DFT results

Calculations on BaLa2Ir [R-3m] (+1% biaxial strain in the (0001) plane, other dimensions held) with vdW-DF-cx yield a density of states within about 0.2 eV of the Fermi level of 0.921 states/eV per atom, a mean Fermi velocity of 3.009 10⁵ m/s, an energy relative to the unstrained cell of 1.834 meV/atom and a mean in-plane stress, positive in tension of 0.737 GPa.
With DFT-LDA, we obtain for Ca2In [No. 63] (at a pressure of 1.5 GPa) (remark: doubtful) a density of states within about 0.2 eV of the Fermi level of 0.767 states/eV per atom.
With WC, we obtain for Li4Zn3 [No. 166] (initialized in the R-3m phase) a density of states within about 0.2 eV of the Fermi level of 0.278 states/eV per atom and an energy relative to the I4/mmm structure of -28.46 meV/atom.
Calculations on CoRuCuAl2 [No. 99] (sheared by +1.8% between the [001] and [100] axes) with DFT (PBEsol) yield a density of states within about 0.2 eV of the Fermi level of 0.705 states/eV per atom, an energy relative to the unstrained cell of 1.653 meV/atom and a shear stress of 2.408 GPa.
With DFT (PBEsol), we obtain for AgSn2Se3 [Immm] (-1% biaxial strain in the (001) plane) a density of states within about 0.2 eV of the Fermi level of 0.335 states/eV per atom, an energy relative to the unstrained cell of 1.522 meV/atom and a mean in-plane stress, positive in tension of -1.003 GPa.
Calculations on LaAu2Cu2 [No. 139] with GAM (remark: doubtful: it relaxed to a cell whose proportions differ from the given one's by over 8%) yield a density of states within about 0.2 eV of the Fermi level of 0.590 states/eV per atom.
With DFT (PBEsol), we obtain for Cu8Ge [No. 139] (+1% (001) biaxial strain, out-of-plane dimension fixed) a density of states within about 0.2 eV of the Fermi level of 0.299 states/eV per atom, an energy relative to the unstrained cell of 2.247 meV/atom and a mean in-plane stress, positive in tension of 3.146 GPa.
With SOGGA, we obtain for Ti2WGe2 [P4/mbm] a density of states within about 0.2 eV of the Fermi level of 0.380 states/eV per atom.
With DFT (PBEsol), we obtain for Cu8AgAu [P2/m] a density of states within about 0.2 eV of the Fermi level of 0.286 states/eV per atom, a shear modulus (Hill average) of 52.46 GPa, a Young's modulus (Hill average) of 141.8 GPa, a Poisson's ratio (Hill average) of 0.352, a longitudinal speed of sound in a polycrystal of 4.638 km/s and a transverse speed of sound in a polycrystal of 2.219 km/s.
Calculations on Bi2PS [No. 166] with N12 (remark: doubtful) yield a density of states within about 0.2 eV of the Fermi level of 0.364 states/eV per atom.
Calculations on BaIrGe [No. 129] with BLYP yield a density of states within about 0.2 eV of the Fermi level of 0.610 states/eV per atom.
Calculations on WSi [P213] with HSE06 hybrid DFT yield a density of states within about 0.2 eV of the Fermi level of 0.386 states/eV per atom.